a dielectric-dependent hybrid + SOC gives the K0.5Na0.5NbO3–SrTiO3 heterointerface on a (001) SrTiO3 substrate (remark: this method failed a lab check: barrier for electrons) a conduction band offset E_c(second layer) − E_c(first layer) of 0.629 eV. r2SCAN meta-GGA predicts that trigonal Sc2WO6 [P321] has a total magnetic moment per atom of 0.00 μB/atom. r²SCAN+rVV10 with HSE06 band edges predicts that monolayer MoSe2 on W(110) (remark: this method failed a lab check: a barrier's change between two contacts, against spectra) has an n-type SBH of 0.802 eV and a p-type SBH of 1.00 eV. r²SCAN+rVV10 gives P6/mmm YSi2(10-10) on P63/mmc BaAgSb(0001), fit 2 a closest atomic contact across the interface of 3.34 Å and an interface dipole Δ of 3.08 eV. r²SCAN+rVV10 with HSE06 band edges gives Ag2BaSnSe4(010) covered by Pt(111) (remark: this method failed a lab check: a barrier's change between two metals on one substrate) an n-type SBH of 0.874 eV and a p-type SBH of -0.00126 eV. r2SCAN meta-GGA gives PdCoO2 on CdTe(001) an interfacial energy of -1.12 J m⁻². r²SCAN+rVV10 gives MgAg(100)/PbTi3O7(001) a closest atomic contact across the interface of 1.95 Å and an interface dipole Δ of -0.948 eV. r²SCAN+rVV10 gives CaF2(111)/GaP(111)B, coincidence cell 2 a work of interfacial separation of 0.530 J m⁻², a closest atomic contact across the interface of 1.91 Å and an interface dipole Δ of -0.674 eV. r²SCAN+rVV10 with HSE06 band edges predicts that YScO3(001) covered by YSi(001) (remark: this method failed a lab check: a barrier's change between two metals on one substrate) has an n-type SBH of 2.33 eV and a p-type SBH of 3.97 eV. r²SCAN+rVV10 predicts that YSb(100)/ScPdSb(100) has a closest atomic contact across the interface of 2.76 Å and an interface dipole Δ of 0.118 eV. r²SCAN+rVV10 gives I4/mmm Bi2O2Se(112) on P42/m La2Pd2O5(100) a work of interfacial separation of 1.41 J m⁻², a closest atomic contact across the interface of 2.16 Å and an interface dipole Δ of 0.516 eV. r²SCAN+rVV10 predicts that ThTe(110)/InN(10-10) (remark: this method failed a lab check: work of separation) has a work of interfacial separation of 2.25 J m⁻². r²SCAN+rVV10 predicts that Mg(10-10)/YPt2(111), coincidence cell 3 has a work of interfacial separation of 3.05 J m⁻², a closest atomic contact across the interface of 2.62 Å and a contact potential difference Φ(film) − Φ(substrate) of -1.28 eV. r²SCAN+rVV10 predicts that NiGe(101)/TlSbTe2(10-14) (remark: this method failed a lab check: work of separation) has a work of interfacial separation of 1.37 J m⁻². r²SCAN+rVV10 with HSE06 band edges gives Pmn21 Ag3PS4(100) on C2/m CuNbO3(110) a valence band offset E_v(film) − E_v(substrate) of 0.248 eV and a conduction band offset E_c(film) − E_c(substrate) of 0.303 eV. r²SCAN+rVV10 with HSE06 band edges gives SnO on PbFI a conduction band offset E_c(top layer) − E_c(bottom layer) of 2.05 eV.